First-principles data

At the r2SCAN+rVV10 level, a single Ag adatom on Ir(111) under 1.5% of biaxial compression shows a nearest-neighbour distance to Ir at the saddle point for the most facile hop of 2.66 angstrom, a saddle-point height over the outermost atom of the clean surface, lowest-energy hopping path of 2.28 angstrom, a net Bader charge at the saddle point of the lowest-energy hopping path of 0.27 e and an abs(μ_spin) on the adatom (Hirshfeld, easiest-hop saddle) of 0.00 Bohr magnetons.